DFT results

| crystal | symmetry | system | method | remark | result |
|---|---|---|---|---|---|
| ordered Zn0.25Cd0.75SeO3 | P-1 | - | SevenNet-0 (machine-learned potential) | - | G_VRH 22.82 GPa; E_VRH 61.65 GPa; highest phonon frequency at q = 0 for the cell used in the calculation 728.4 1/cm; mixing energy relative to CdSeO3 and ZnSeO3 in the Pnma structure 2.737 meV/atom; VRH Poisson's ratio 0.351; polycrystalline longitudinal sound velocity 4.263 km s⁻¹ |
| TaTi3Si3Ge | Pmm2 | Ga incorporated on the Ge sublattice (Ga_Ge), substitution level 1/4 | LDA | - | density of states N(E) averaged over approximately EF ± 0.4 eV 0.602 states/eV per atom |
| HfSeTe | - | Cl incorporated on the Te sublattice (Cl_Te) in a sheet, x_Cl = 14.3% | PBEsol | doubtful | density of states N(E) averaged over approximately EF ± 0.4 eV 0.229 states/eV per atom |
| GeSiO4 | P-421m | (100) surface, 4.3 Å film | HSE06@PBE | - | calculated direct band gap 5.044 eV |